Calculations on TlNiF₃ (Pm3̄m, #221) (same cell size and shape as TlPdF₃) with HSE yield a Voigt–Reuss–Hill shear modulus of 23.69 GPa, a Hill-averaged Young's modulus of 60.04 GPa, a second-order elastic constant C11 of 63.79 GPa, a second-order elastic constant C12 of 32.49 GPa, a second-order elastic constant C44 of 31.29 GPa and a largest on-site spin moment of 1.849 μ_B.

With MACE-MPA-0 (machine-learned potential), we obtain for MgIrAgIn (P-42m) a Voigt–Reuss–Hill shear modulus of 29.43 GPa, a Hill-averaged Young's modulus of 81.07 GPa, a highest zone-center phonon frequency of the computed cell of 246.6 cm⁻¹, an energy difference ΔE with respect to the F4̄3m ordered configuration of 3.057 meV/atom, a Voigt-Reuss-Hill Poisson ratio ν_VRH of 0.377 and a longitudinal sound velocity vl (polycrystalline) of 3.777 km/s.

With PET-OMat-S (machine-learned potential), we obtain for MgGaSbS (R3m, #160) a Voigt–Reuss–Hill shear modulus of 21.93 GPa, a Hill-averaged Young's modulus of 56.83 GPa, a second-order elastic constant C11 of 88.69 GPa, a second-order elastic constant C12 of 34.20 GPa, a second-order elastic constant C13 of 23.80 GPa and a second-order elastic constant C33 of 78.80 GPa.

With PET-OMat-S (machine-learned potential), we obtain for ZrCoSi (P6₃mc, #186) a Voigt–Reuss–Hill shear modulus of 64.52 GPa, a Hill-averaged Young's modulus of 169.6 GPa, a second-order elastic constant C11 of 243.7 GPa, a second-order elastic constant C12 of 118.5 GPa, a second-order elastic constant C13 of 118.0 GPa and a second-order elastic constant C33 of 187.4 GPa.

With PET-MAD-S 1.6 (machine-learned potential), we obtain for BaPbSeTe (R3m) a Voigt–Reuss–Hill shear modulus of 20.68 GPa, a Hill-averaged Young's modulus of 52.62 GPa, a second-order elastic constant C11 of 64.41 GPa, a second-order elastic constant C12 of 22.07 GPa, a second-order elastic constant C13 of 29.54 GPa and a second-order elastic constant C33 of 55.22 GPa.

Calculations on Pd₅Au (P4/mmm, #123) with PET-OMAD-S (machine-learned potential) yield a Voigt–Reuss–Hill shear modulus of 38.02 GPa, a Hill-averaged Young's modulus of 106.9 GPa, a second-order elastic constant C11 of 253.6 GPa, a second-order elastic constant C12 of 136.2 GPa, a second-order elastic constant C13 of 178.4 GPa and a second-order elastic constant C33 of 215.4 GPa.

Calculations on CaIn₂Te₄ (I422, #97) with GGA-PBEsol yield a Voigt–Reuss–Hill shear modulus of 12.93 GPa, a Hill-averaged Young's modulus of 33.77 GPa, a second-order elastic constant C11 of 35.32 GPa, a second-order elastic constant C12 of 27.90 GPa and a second-order elastic constant C13 of 16.40 GPa.

With MACE-MPA-0 (machine-learned potential), we obtain for CsBe4As3 (P4/mmm) a Voigt–Reuss–Hill shear modulus of 24.87 GPa, a Hill-averaged Young's modulus of 62.16 GPa, a second-order elastic constant C11 of 108.9 GPa, a second-order elastic constant C12 of 13.88 GPa, a second-order elastic constant C13 of 26.41 GPa and a second-order elastic constant C33 of 45.53 GPa.

With PET-OMAD-S (machine-learned potential), we obtain for ZnHg4S5 (P3m1) a Voigt–Reuss–Hill shear modulus of 15.46 GPa, a Hill-averaged Young's modulus of 42.68 GPa, a second-order elastic constant C11 of 75.76 GPa, a second-order elastic constant C12 of 49.34 GPa, a second-order elastic constant C13 of 45.20 GPa and a second-order elastic constant C33 of 108.7 GPa.

With GGA-PBEsol, we obtain for Ca₂OsBiO₆ (R3̄, #148) a Voigt–Reuss–Hill shear modulus of 52.40 GPa, a Hill-averaged Young's modulus of 138.5 GPa, a second-order elastic constant C11 of 238.5 GPa, a second-order elastic constant C12 of 120.7 GPa, a second-order elastic constant C13 of 84.09 GPa and a second-order elastic constant C33 of 153.4 GPa.

With MACE-MPA-0 (machine-learned potential), we obtain for InGa₂B₂P₅ (R3m, #160) a Voigt–Reuss–Hill shear modulus of 34.86 GPa, a Hill-averaged Young's modulus of 91.93 GPa, a second-order elastic constant C11 of 121.2 GPa, a second-order elastic constant C12 of 55.67 GPa, a second-order elastic constant C13 of 58.53 GPa and a second-order elastic constant C33 of 187.4 GPa.

Calculations on C₇H₅Bi (Pc, #7) with PET-OMAD-S+D3(BJ) (machine-learned potential) yield a Voigt–Reuss–Hill shear modulus of 8.57 GPa, a Hill-averaged Young's modulus of 21.88 GPa and a Voigt-Reuss-Hill Poisson ratio ν_VRH of 0.277.

With AM05, we obtain for KBaBi (P6̄2m, #189) a Voigt–Reuss–Hill shear modulus of 12.40 GPa, a Hill-averaged Young's modulus of 31.28 GPa, a second-order elastic constant C11 of 36.65 GPa, a second-order elastic constant C12 of 14.53 GPa and a second-order elastic constant C13 of 13.72 GPa.

With SevenNet-l3i5 (machine-learned potential), we obtain for ordered NaBr₀.₅I₀.₅ (Imma, #74) a Voigt–Reuss–Hill shear modulus of 8.38 GPa, a Hill-averaged Young's modulus of 21.52 GPa, a Voigt-Reuss-Hill Poisson ratio ν_VRH of 0.284, a longitudinal sound velocity vl (polycrystalline) of 2.880 km/s, a polycrystalline shear wave velocity of 1.581 km/s and a Debye temperature from elastic constants of 166.5 K.

With MACE-MPA-0 (machine-learned potential), we obtain for InCoS₂ (P6₃/mmc, #194) a Voigt–Reuss–Hill shear modulus of 14.52 GPa, a Hill-averaged Young's modulus of 39.36 GPa, a second-order elastic constant C11 of 80.26 GPa, a second-order elastic constant C12 of 39.34 GPa, a second-order elastic constant C13 of 26.93 GPa and a second-order elastic constant C33 of 66.07 GPa.

With DFT-LDA, we obtain for Ca₂OF₂ (P3̄m1, #164) a Voigt–Reuss–Hill shear modulus of 48.97 GPa, a Hill-averaged Young's modulus of 127.4 GPa, a second-order elastic constant C11 of 176.2 GPa, a second-order elastic constant C12 of 90.92 GPa and a second-order elastic constant C13 of 75.63 GPa.